Computed values

When carbon at a Σ = 17 (410)[001] symmetrical tilt boundary in an fcc copper bicrystal (one impurity atom per 0.79 nm²) is calculated with PBEsol (remark: the same calculation in r2SCAN missed its lab check), the segregation energy from an interstitial site in bulk Cu (negative if bound) (most stable site) is -0.98 eV.